DFT results

Crystal  Symmetry  System  Functional  Remark  Specific surface energy [J/m²]
tetragonal LaRuFeP<sub>2</sub>(100) surface  I-4m2, #119  7.8 Å slab  HISS  doubtful: it includes the strain energy of another functional's geometry  1.84
BaCuBi  I41md  (110) surface, 10.0 Å film  HISS  doubtful: it includes the strain energy of another functional's geometry  0.50